[hybrid DFT (HSE06)] monoclinic Ga₅Bi₃O₁₂ (C2/c): calculated energy band gap = 3.29 eV
[DFT (r2SCAN)] CuAlGeSiP4 (Pc): calculated energy band gap = 0.52 eV
[hybrid DFT (HSE06)] Hf15RuO32 (P1): calculated energy band gap = 2.30 eV
[HSEsol] orthorhombic Sc₁₆PoTe₈S₁₅ (Cmm2): calculated energy band gap = 1.40 eV
[hybrid DFT (HSE06)] trigonal Ga₄Sb₃As (P3m1): calculated energy band gap = 0.00 eV [measured: GaAs0.25Sb0.75 (alloy, F-43m): band gap 0.68 eV (polycrystal, 300 K, optical)]
[HSE06 with spin-orbit coupling] wurtzite AlSb (P6₃mc): calculated energy band gap = 1.41 eV [measured: AlSb (zincblende, F-43m): band gap 1.6 eV (0 K)]
[DFT (r2SCAN)] cubic GaMn₃B (Pm-3m): calculated energy band gap = 0.00 eV
[hybrid DFT (HSE06)] MgGa2Te4 (I-4): calculated energy band gap = 2.26 eV